Calculated properties

According to r2SCAN, B<sub>35</sub>H<sub>35</sub>N<sub>30</sub> glass (1.638 g/cm3) (remark: a learned potential made the glass) has a static dielectric constant of 4.97.

At the r2SCAN level, Al<sub>0.46</sub>B<sub>0.27</sub>Mg<sub>0.14</sub>Si<sub>0.13</sub>O<sub>1.364</sub>N<sub>0.087</sub> glass (remark: a learned potential made the glass) shows a static dielectric constant of 6.98.

According to r2SCAN, Ag<sub>15</sub>Ge<sub>15</sub>Sb<sub>20</sub>Se<sub>50</sub> glass (remark: a learned potential made the glass) has a static dielectric constant of 21.7.

According to r2SCAN, As<sub>5</sub>Se<sub>10</sub>S<sub>85</sub> glass (remark: a learned potential made the glass) has a static dielectric constant of 5.01.

At the r2SCAN level, P<sub>10</sub>Te<sub>10</sub>Se<sub>80</sub> glass (at.%) (remark: a learned potential made the glass) shows a static dielectric constant of 12.5.

According to r2SCAN, (TiO<sub>2</sub>)<sub>0.789</sub>(PbO)<sub>0.158</sub>(Bi<sub>2</sub>O<sub>3</sub>)<sub>0.053</sub> glass (remark: a learned potential made the glass) has a static dielectric constant of 31.9.

At the r2SCAN level, (PbO)<sub>0.581</sub>(Bi<sub>2</sub>O<sub>3</sub>)<sub>0.163</sub>(TeO<sub>2</sub>)<sub>0.256</sub> glass (remark: a learned potential made the glass) shows a static dielectric constant of 17.6.

At the r2SCAN level, La<sub>0.6</sub>Zr<sub>0.4</sub>O<sub>1.576</sub>N<sub>0.083</sub> glass (remark: a learned potential made the glass) shows a static dielectric constant of 23.4.

According to r2SCAN, amorphous H35Si35C30 at 2.378 g/cm³ (remark: a learned potential made the glass) has a static dielectric constant of 8.67.

At the r2SCAN level, Ag<sub>5</sub>Sb<sub>45</sub>Se<sub>50</sub> glass (remark: a learned potential made the glass) shows a static dielectric constant of 27.7.

According to r2SCAN, Si<sub>0.61</sub>Al<sub>0.39</sub>O<sub>1.313</sub>N<sub>0.328</sub> glass (remark: a learned potential made the glass) has a static dielectric constant of 6.11.

At the r2SCAN level, amorphous Si36Ge14S50 (remark: a learned potential made the glass) shows a static dielectric constant of 8.06.

At the r2SCAN level, (SnO<sub>2</sub>)<sub>0.646</sub>(GeO<sub>2</sub>)<sub>0.312</sub>(In<sub>2</sub>O<sub>3</sub>)<sub>0.042</sub> glass (remark: a learned potential made the glass) shows a static dielectric constant of 14.3.

At the r2SCAN level, Ag<sub>18</sub>Ge<sub>20</sub>S<sub>62</sub> glass (remark: a learned potential made the glass) shows a static dielectric constant of 9.99.

According to r2SCAN, amorphous La36.1Hf4O55.1N4.8 (remark: a learned potential made the glass) has a static dielectric constant of 25.7.

According to r2SCAN, amorphous Ti74Nb20Ta6 oxide (remark: a learned potential made the glass) has a static dielectric constant of 33.6.